DFT results

bare tungsten(110), reaction MoCl5 → MoCl4* + Cl* at a full inhibitor layer of (3-aminopropyl)triethoxysilane (bound by APTES → SiC7H18NO2* + C2H5O*; 1.3 per nm²), less one molecule per cell,, 1.48 nm² supercell by r2SCAN+rVV10 → reacting Mo-Cl distance at the transition state 2.90 Å, reacting Mo-W distance at the transition state 2.71 Å, reacting Cl-W distance at the transition state 2.47 Å
bare CoSi2(111), ending in a Si-Co-Si trilayer, reaction MoCl5 → MoCl4* + Cl* at a full inhibitor layer of (dimethylamino)trimethylsilane (bound by SiMe3(NMe2) → SiC5H14N* + H*; 2.7 per nm²), 1.10 nm² cell by r2SCAN+rVV10 (remark: includes a rearrangement of the surface; other bonds change too; the inhibitors move aside, over an unknown barrier) → Bader net atomic charge of the reacting Mo at the saddle point 1.70 e, Bader net atomic charge of the reacting Cl at the saddle point -0.73 e
amorphous HfO2 with 6.7 OH per nm², reaction [C8H17S]* + Hf(NMe2)4 → NMe2* + [C8H17S]Hf(NMe2)3 (Hf(NMe2)4 = tetrakis(dimethylamido)hafnium) at a full inhibitor layer of 1-octanethiol (bound by OctSH + OH* → C8H17S* + H2O; 4.2 per nm²), 1.19 nm² cell by r2SCAN+rVV10 (remark: not checked against measurements; one patch of a glass that a learned potential made) → ΔE$_r$ for forming the adsorbed products from the non-interacting reactants 1.98 eV
amorphous SiO$_2$ film surface with an areal OH density of 4.1/nm², reaction O-[C3H9Si]* + Si(OH)(OtBu)3 → O-Si(OtBu)3* + [C3H9Si]OH (Si(OH)(OtBu)3 = tris(tert-butoxy)(hydroxy)silane) at a full inhibitor layer of (dimethylamino)trimethylsilane (bound by SiMe3(NMe2) + H* → SiC3H9* + C2H7N; 2.8 per nm²), 1.45 nm² supercell by r2SCAN+rVV10 (remark: not checked against measurements; from a constrained structure, not a true saddle; one patch of a glass that a learned potential made; the slab has a lower form) → TS energy relative to separated reactants 2.89 eV, energy barrier with respect to the adsorbed state 3.63 eV
clean TiN(100), dicarbonyl(cyclopentadienyl)(ethyl)ruthenium adsorbed on a full inhibitor layer of bis(dimethylamino)dimethylsilane (bound by SiMe2(NMe2)2 → SiC4H12N* + C2H6N*; 1.1 per nm²), less one molecule per cell,, 1.78 nm² supercell by transition-state theory on rev-vdW-DF2//r2SCAN+rVV10 (remark: not checked against measurements; with estimated vibrations) → Arrhenius activation energy E$_a$,des for desorption of the intact molecule, T = 250 °C 0.84 eV, log10 of the rate coefficient for molecular desorption in s⁻¹ at 150 °C 9.0, log10 of the rate coefficient for molecular desorption in s⁻¹ at 250 °C 11.0, log10 of the rate coefficient for molecular desorption in s⁻¹ at 350 °C 12.2
amorphous Al$_2$O$_3$ film surface with an areal OH density of 7.2/nm², reaction [C2H3O2]* + MoF6 → F* + [C2H3O2]MoF5* at a full inhibitor layer of acetic acid (bound by AcOH + OH* → C2H3O2* + H2O; 5.4 per nm²), 1.11 nm² slab cell, gas phase at 10 Pa by transition-state theory on r2SCAN+rVV10 (remark: not checked against measurements; from a constrained structure, not a true saddle; one patch of a glass that a learned potential made; other bonds change too; the constraint may raise the top; the product can fall back, so it assumes a further step that takes 1 s; the reference layer relaxed to a lower form; the slab has a lower form; with estimated vibrations) → log₁₀ of the net reaction rate per surface site (s⁻¹) at 250 °C, side reactions ignored -25.5, log₁₀ of the net reaction rate per surface site (s⁻¹) at 400 °C, side reactions ignored -23.0, log₁₀ of the net reaction rate per surface site (s⁻¹) at 550 °C, side reactions ignored -21.3
amorphous Ta$_2$O$_5$ surface with 4.7 OH per nm², after Mo(C$_6$H$_6$)$_2$ adsorption via H transfer from O-H* to a C$_6$H$_6$ ligand, giving O-Mo(C$_6$H$_6$)(C$_6$H$_6$·H)*, reaction Mo(C6H6)(C6H6·H)* + H2 → MoH(C6H6)* + C6H6·H2, 1.27 nm² supercell by HSE06-D3(BJ)//r2SCAN+rVV10 (remark: not checked against measurements; one patch of a glass that a learned potential made; the slab has a lower form) → ΔE$_r$ for forming the adsorbed products from the non-interacting reactants -0.58 eV, overall energy change of reaction from isolated reactants to isolated products 1.57 eV, overall energy change from isolated reactants to isolated products (with annealing of the surface) 1.21 eV, ΔE$_{des}$ (gaseous product) 2.15 eV
bare copper(111), reaction Si(NCO)4 → Si(NCO)3* + NCO*, 0.88 nm² supercell by rev-vdW-DF2//r2SCAN+rVV10 (remark: not checked against measurements) → ΔE$_r$ for forming the adsorbed products from the non-interacting reactants -0.45 eV
bare Ru(0001) versus amorphous SiO2 with 4.1 OH per nm², initial uptake of bis(1-dimethylamino-2-propoxo)nickel with no inhibitor, precursor at 10 Pa by transition-state theory on r2SCAN+rVV10 (no better than guessing on published processes) (remark: this method missed its lab check on sticking probabilities; first steps on ideal surfaces, not a film's selectivity; one patch of a glass that a learned potential made; the slab has a lower form; this approach missed its lab check on selectivity; uptake on Ru(0001) may be too high) → log10 of the uptake rate ratio of Ru(0001) to SiO$_2$ at 150 °C 0.0, log10 of the uptake rate ratio of Ru(0001) to SiO$_2$ at 250 °C 0.0, log10 of the uptake rate ratio of Ru(0001) to SiO$_2$ at 350 °C 0.0
β-Si3N4(0001) with 6.0 OH and 6.0 NH per nm², carrying the product of O-H* + MoCp2H2 → O-MoH(C5H5)2* + H2, H2 adsorbed, 1.50 nm² supercell by transition-state theory on rev-vdW-DF2//r2SCAN+rVV10 (remark: not checked against measurements; the slab has a lower form) → log10 of the rate coefficient for molecular desorption in s⁻¹ at 150 °C 12.7, log10 of the rate coefficient for molecular desorption in s⁻¹ at 250 °C 12.6, log10 of the rate coefficient for molecular desorption in s⁻¹ at 350 °C 12.6, log10 of the rate coefficient for molecular desorption in s⁻¹ at 450 °C 12.6
Si(100)-(2×1), with one H on each dimer atom, carrying the product of Ru(dmbd)(CO)3 → Ru(dmbd)(CO)2* + CO, H2 adsorbed, 1.18 nm² supercell by HSE06-D3(BJ)//r2SCAN+rVV10 (remark: not checked against measurements) → adsorption energy for molecular (undissociated) adsorption, negative if favourable -0.10 eV
wurtzite CoO(0001) with 5.7 bridging OH per nm² (a model of cobalt's native oxide), MoCl5 adsorbed on a full inhibitor layer of aniline (bound by aniline + OH* → C6H6N* + H2O; 3.6 per nm²), less one molecule per cell,, 1.40 nm² cell by r2SCAN+rVV10 (remark: the reference layer relaxed to a lower form) → shortest distance from the molecule's Cl to the surface's H 2.50 Å, shortest distance from the molecule's Cl to the surface's Co 2.45 Å, precursor Mo height relative to the top of the undisturbed layer (highest heavy atom) -1.3 Å, net QTAIM (Bader) charge of the adsorbed species -1.04 e
amorphous MoO$_3$ with 4.1 OH/nm² (model of the native oxide on Mo), reaction O-[C4H12NSi]* + MoCl5 → O-MoCl4* + [C4H12NSi]Cl at a full inhibitor layer of bis(dimethylamino)dimethylsilane (bound by SiMe2(NMe2)2 + H* → SiC4H12N* + C2H7N; 2.0 per nm²), less one molecule per cell,, 1.46 nm² slab cell, gas phase at 10 Pa by transition-state theory on HSE06-D3(BJ)//r2SCAN+rVV10 (remark: not checked against measurements; an unconfirmed saddle; one patch of a glass that a learned potential made; with estimated vibrations) → common logarithm of the forward reaction rate coefficient (per second, from the adsorbed state) at 400 °C 0.3
hexagonal La$_2$O$_3$(0001) surface with a hydroxyl density of 10.0 OH/nm², reaction Ru(tmm)(CO)3 → Ru(tmm)(CO)2* + CO (Ru(tmm)(CO)3 = tricarbonyl(trimethylenemethane)ruthenium), 1.20 nm² supercell by ωB97M-V//r2SCAN+rVV10 (remark: r2SCAN+rVV10 missed its lab check on barriers; a lower path may exist; includes a rearrangement of the surface; other bonds change too; the slab has a lower form; the surface has many forms, and lower ones may exist) → energy barrier with respect to the adsorbed state 1.55 eV
clean C54-TiSi$_2$(001), reaction Mo(PhEt)2 → C16H19Mo* + H* (by C-H scission; Mo(PhEt)2 = bis(ethylbenzene)molybdenum), 1.57 nm² slab cell, gas phase at 10 Pa by transition-state theory on optB88-vdW//r2SCAN+rVV10 (remark: r2SCAN+rVV10 missed its lab check on sticking probabilities; a higher saddle may lie on the way; a structure isn't fully relaxed; crowded by its periodic images; the slab has a lower form) → log10 of the reactive sticking probability at 250 °C 0.0
bare rhodium(111), reaction [C6H6N]* + MoO2Cl2 → Cl* + [C6H6N]MoO2Cl at a full inhibitor layer of aniline (bound by aniline → C6H6N* + ½ H2; 3.0 per nm²), 0.99 nm² supercell by r2SCAN+rVV10 (remark: not checked against measurements; an unconfirmed saddle; r2SCAN+rVV10's magnetism here may be an artefact) → TS energy relative to separated reactants -0.07 eV, energy barrier with respect to the adsorbed state 1.02 eV
bare molybdenum(110), MoO2Cl2 adsorbed on a full inhibitor layer of (dimethylamino)dimethyl(octyl)silane (bound by SiMe2(nOct)(NMe2) → SiC12H28N* + ½ H2; 2.6 per nm²), less one molecule per cell,, 1.54 nm² supercell by r2SCAN+rVV10 (remark: it binds more strongly between the inhibitors; the adsorbed precursor is ionized, so this holds only at about one per cell) → d(Mo_mol···H_inh), shortest 3.05 Å, precursor Mo height relative to the top of the undisturbed layer (highest heavy atom) -1.7 Å, net QTAIM (Bader) charge of the adsorbed species -0.59 e
a-Si$_2$N$_2$O with mixed termination (1.7 NH$_2$ + 3.4 OH + 3.4 NH per nm²), reaction O-[C3H9Si]* + Ru(EtCp)2 → O-Ru(EtCp)* + [C3H9Si]EtCp (Ru(EtCp)2 = bis(ethylcyclopentadienyl)ruthenium) at a full inhibitor layer of (dimethylamino)trimethylsilane (bound by SiMe3(NMe2) + H* → SiC3H9* + C2H7N; 2.5 per nm²), less one molecule per cell,, 1.18 nm² slab cell, gas phase at 10 Pa by transition-state theory on rev-vdW-DF2//r2SCAN+rVV10 (remark: not checked against measurements; a higher saddle may lie on the way; from a constrained structure, not a true saddle; its edge-sharing tetrahedra may be unusually reactive; one patch of a glass that a learned potential made; the slab has a lower form; with estimated vibrations) → common logarithm of the forward reaction rate coefficient (per second, from the adsorbed state) at 250 °C -24.9
bare NiSi(010), in the setting Pnma, whose b is the shortest axis, bis(ethylcyclopentadienyl)ruthenium adsorbed on a full inhibitor layer of aniline (bound by aniline → C6H6N* + H*; 2.7 per nm²), less one molecule per cell,, 1.13 nm² cell by r2SCAN+rVV10 (remark: crowded by its periodic images; the slab has a lower form) → shortest distance from the molecule's H to the surface's Ni 2.49 Å, precursor Ru height relative to the top of the undisturbed layer (highest heavy atom) -0.1 Å, net QTAIM (Bader) charge of the adsorbed species -0.08 e
bare ruthenium(0001), H2O adsorbed on a full inhibitor layer of isopropanol (bound by iPrOH → C3H7O* + ½ H2; 3.8 per nm²), 1.57 nm² supercell by transition-state theory on optB88-vdW//r2SCAN+rVV10 (remark: r2SCAN+rVV10 missed its lab check on layers' densities and losses; includes a rearrangement of the surface) → Arrhenius activation energy E$_a$,des for desorption of the intact molecule, T = 250 °C 0.47 eV, log10 of the rate coefficient for molecular desorption in s⁻¹ at 150 °C 11.3, log10 of the rate coefficient for molecular desorption in s⁻¹ at 250 °C 12.4, log10 of the rate coefficient for molecular desorption in s⁻¹ at 350 °C 13.1
W native oxide, modeled as a-WO$_3$ with 4.1 OH/nm², reaction C4H10O3P* + H2 → BuPO3H2 + H* at a full inhibitor layer of butylphosphonic acid (bound by BuPO3H2 + OH* → PC4H10O3* + H2O; 1.4 per nm²), 1.46 nm² supercell by r2SCAN+rVV10 (remark: this method missed its lab check on layers' densities and losses; one patch of a glass that a learned potential made) → ΔE$_r$ for forming the adsorbed products from the non-interacting reactants 1.25 eV
bare cobalt(0001), reaction HfCp2Me2 → C12H15Hf* + H* (by C-H scission; HfCp2Me2 = bis(cyclopentadienyl)dimethylhafnium), 0.84 nm² slab cell, gas phase at 10 Pa by transition-state theory on optB88-vdW//r2SCAN+rVV10 (remark: r2SCAN+rVV10 missed its lab check on sticking probabilities; crowded by its periodic images) → Arrhenius activation energy E$_a$ with the adsorbed state as initial state, T = 250 °C 0.21 eV, common logarithm of the forward reaction rate coefficient (per second, from the adsorbed state) at 250 °C 10.3, log10 of the reactive sticking probability at 250 °C 0.0
amorphous TiO$_2$ film surface with an areal OH density of 4.1/nm², reaction O-H* + TiCl4 → O-TiCl3* + HCl at a full inhibitor layer of acetylacetone (enol) (bound by Hacac + OH* → C5H7O2* + H2O; 2.0 per nm²), 1.46 nm² supercell by optB88-vdW//r2SCAN+rVV10 (remark: not checked against measurements; from a constrained structure, not a true saddle; one patch of a glass that a learned potential made; the products lie above the transition state) → TS energy relative to separated reactants -0.81 eV, transition-state energy difference between the inhibited and uninhibited surfaces (inhibited − uninhibited, each at its best site) 0.19 eV
bare Ir(111), MoO2Cl2 adsorbed on a full inhibitor layer of (dimethylamino)trimethylsilane (bound by SiMe3(NMe2) → SiC5H14N* + ½ H2; 1.9 per nm²), 1.59 nm² cell, gas at 10 Pa by transition-state theory on rev-vdW-DF2//r2SCAN+rVV10 (remark: not checked against measurements; with estimated vibrations) → base-10 logarithm of the equilibrium fractional coverage of the intact adsorbate at 400 °C, without reactions -9.9